Computed values

With GGA-PBEsol, we obtain for the Mn₅Ni(101̄0) surface (space group P6̄2m, hexagonal) (3.7 Å film) a work function φ of 4.4 eV.
With r²SCAN, we obtain for the (10-10) surface of Ca2Mg3Zn (space group P63/mmc) (15.9 Å film) a work function φ of 3.2 eV.
Calculations on the Ba₂In(010) surface (space group Pnma, orthorhombic) (5.8 Å film) with LDA yield a work function φ of 2.1 eV.
Calculations on the TaV₂W₃(101) surface (space group P4/mmm, tetragonal) (11.8 Å film) with r²SCAN yield a work function φ of 3.9 eV.
With rev-vdW-DF2, we obtain for the CsCl-type LiTl(110) surface (12.1 Å film) a work function φ of 3.8 eV.
Calculations on the CaY₈(110) surface (space group I4/mmm, tetragonal) (15.0 Å film) with HSE yield a work function φ of 2.7 eV.
Calculations on the InGa₄Bi(112̄0) surface (space group P6/mmm, hexagonal) (4.7 Å film) with PBEsol+D3 yield a work function φ of 4.4 eV.
With r²SCAN, we obtain for the NiSi₂P₃(100) surface (space group Imm2, orthorhombic) (5.2 Å film) a work function φ of 5.2 eV.
With HSE, we obtain for the V₃Rh₇(110) surface (space group C2/m, monoclinic) (14.5 Å film) a work function φ of 4.6 eV.
Calculations on the Ag₅Al(010) surface (space group Cmmm, orthorhombic) (6.0 Å film) with LDA (remark: doubtful) yield a work function φ of 4.8 eV.
With r²SCAN, we obtain for the Ca₄S₃(101̄1) surface (space group R3̄m, rhombohedral) (3.4 Å film) a work function φ of 2.9 eV.
With r2SCAN+SOC, we obtain for the Ti₂Nb(001) surface (space group I4/mmm, tetragonal) (4.4 Å film) a work function φ of 3.3 eV.
Calculations on the ZrBi(110) surface (space group P4/nmm, tetragonal) (11.2 Å film) with GGA-PBEsol yield a work function φ of 4.1 eV.
Calculations on the TaPd₃(001) surface (space group Pmmn, orthorhombic) (14.5 Å film) with optB88-vdW yield a work function φ of 4.9 eV.
Calculations on the Zr₂MoGe₆(001) surface (space group C222, orthorhombic) (20.6 Å film) with r²SCAN yield a work function φ of 3.5 eV.
Calculations on the (010) surface of Sc7Co2S2 (space group Imm2) (13.5 Å film) with GGA-PBEsol yield a work function φ of 3.9 eV.
With vdW-DF-C09, we obtain for the (11-20) surface of VCo2NiSi5 (space group P3m1) (5.6 Å film) (remark: doubtful: the cells may differ in a second way, such as a distortion that only some of them made, so their differences needn't come from the stated change) a work function φ of 4.7 eV.
With BEEF-vdW, we obtain for the (110) surface of Hf2NbGa (space group P4/mmm) (4.9 Å film) a work function φ of 4.4 eV.
With LDA+U, we obtain for a (0001)-oriented surface of plutonium(III) chloride (PuCl₃) (space group P6₃/m, hexagonal) (6.2 Å film) (remark: doubtful) a work function φ of 5.6 eV.
Calculations on the BaPt₃(101̄0) surface (space group R3̄m, rhombohedral) (6.6 Å film) with LDA yield a work function φ of 3.5 eV.
Calculations on the L12 YbIn₃(111) surface (5.3 Å film) with HISS (remark: doubtful) yield a work function φ of 3.7 eV.
Calculations on the Mg₂Pd₂In₃(100) surface (space group C2/m, monoclinic) (9.1 Å film) with HSE yield a work function φ of 3.9 eV.
Calculations on the (10-10) surface of Fe3Al2Si (space group P63/mmc) (4.1 Å film) with GGA-PBEsol yield a work function φ of 4.6 eV.
Calculations on a two-dimensional crystal of MoVTe₄ (space group Cm, monoclinic) (1 layer) with mBEEF (remark: doubtful) yield a work function φ of 5.1 eV.